DFT results

Rh5AuGa4 (R-3m) by DFT (r2SCAN) => net magnetic moment μ 0.0 μ_B/atom
ordered Mg₀.₅Hg₀.₅O (R-3m, rhombohedral) by r2SCAN+U => net magnetic moment μ 0.0 μ_B/atom